Simulation summary

Ta2V2CrMn [P4mm, #99] by MS-B86bl (remark: doubtful: it includes the strain energy of another functional's geometry) → ΔH_mix relative to V4CrMn (P4/mmm) and Ta4CrMn (P4/mmm) 24.29 meV/atom
GaAl2Te3 [C2/m, #12], substitutional silicon on the aluminum site (Si_{Al}) (next to 1 Al and 3 Te), 1 in every 12 substituted by r2SCAN (remark: doubtful: it includes the strain energy of another functional's geometry) → substitutional energy 2.05 eV
CaAg2TeSe4 [Imma], (110) surface, 11.3 Å film by r2SCAN+rVV10 → valence band maximum below the vacuum level 4.93 eV
BeCdZn2S4 [Cm, #8] by AM05 (remark: doubtful: it includes the strain energy of another functional's geometry) → ΔEf -0.70 eV/atom
hafnium monoboride [Cmcm, #63] by r2SCAN → volume per atom 12.9 Å³ per atom
Zr2CoGe2 [C2/m, #12], (010) slab, thickness t = 3.9 Å by r2SCAN → electron work function 4.33 eV
PbHg4Se5 [Imm2, #44], (100) slab, thickness t = 4.4 Å by PBEsol → theoretical band-gap energy 1.67 eV
SrCaNCl [R3m, #160] by PET-OMAD-S (machine-learned potential) → volume per atom 20.3 Å³ per atom
Ge6Si5C3 [Cm], B substituting for C (next to 4 Ge), 1 in 6 by PET-OMat-S (machine-learned potential) → substitutional energy -1.00 eV
Sn3ZnO4 [Amm2, #38], nanosheet, 1-layer by HSE06+D3 (remark: doubtful) → CBM depth below vacuum 1.96 eV
Ti4Ni2P3 [Amm2, #38], (010) slab, thickness t = 10.7 Å by PBEsol (remark: doubtful: the smearing may have much effect on the result) → electron work function 3.72 eV
Mg2Ni3In3 [P6_3/mcm, #193], substitutional germanium on the indium site (Ge_{In}), 1 in every 12 substituted by PBEsol → electronic DOS in a window of about ±0.4 eV centered on the Fermi energy 0.373 states/eV per atom
Ag7Cu2 [P-1, #2], (100) slab, thickness t = 9.6 Å by r2SCAN (remark: doubtful: a label or description may not fit the structure that was computed) → γ_surf 1.18 J m-2
SrLaCuTe3 [P2_1/m, #11], (010) slab, thickness t = 6.6 Å by PBEsol → CBM depth below vacuum 3.43 eV
ZrTa2Al4 [I4/mmm], neutral Ta vacancy, 28-atom cell by PBEsol → electronic DOS in a window of about ±0.4 eV centered on the Fermi energy 0.518 states/eV per atom
SnGe7Si4 [Pm, #6], neutral interstitial hydrogen (H_{i}), 24-atom cell, chemical potentials of the pure elements by PBEsol (remark: doubtful) → ΔEf 1.23 eV